monoclinic HgCd7S8 (Cm, monoclinic) | SevenNet-0 (machine-learned potential) | average volume per atom: 26.4 Å3/atom